DFT results

According to DFT-r2SCAN, PdPrSb (P6_3/mmc, No. 194) has an electric field gradient (EFG) Vzz at palladium nuclei of 11.6 ×10²¹ V/m², a η of the EFG at Pd of 0.00, a Pd quadrupolar coupling magnitude of 185 MHz, a Pd NQR frequency ν_NQR (highest line) of 55.6 MHz, an electric field gradient (EFG) Vzz at antimony nuclei of -7.88 ×10²¹ V/m² and a η of the EFG at Sb of 0.00. According to r2SCAN+U+rVV10, CrSbBr6 (C2) has an electric field gradient (EFG) Vzz at chromium nuclei of -0.30 ×10²¹ V/m², a η of the EFG at Cr of 0.18, a Cr quadrupolar coupling magnitude of 1.07 MHz, a Cr NQR frequency ν_NQR (highest line) of 0.539 MHz, an electric field gradient (EFG) Vzz at antimony nuclei of 1.08 ×10²¹ V/m² and a η of the EFG at Sb of 0.48. At the DFT-r2SCAN level, HgKP3O9 (P2_12_12_1, No. 19) shows an electric field gradient (EFG) Vzz at potassium nuclei of 1.21 ×10²¹ V/m², a η of the EFG at K of 0.99, a K quadrupolar coupling magnitude of 1.77 MHz and a K NQR frequency ν_NQR (highest line) of 1.02 MHz. According to DFT-r2SCAN, Sn3GaRh4Sr2 (P-4m2, No. 115) has an electric field gradient (EFG) Vzz at strontium nuclei of 0.93 ×10²¹ V/m², a η of the EFG at Sr of 0.44, a Sr quadrupolar coupling magnitude of 6.89 MHz, a Sr NQR frequency ν_NQR (highest line) of 1.13 MHz, an electric field gradient (EFG) Vzz at gallium nuclei of -0.37 ×10²¹ V/m² and a η of the EFG at Ga of 0.00.